DFT results

* spinel CdMn2O4, face: (1 0 1): r2SCAN γ_(101) for the most stable termination 1.12 J m⁻²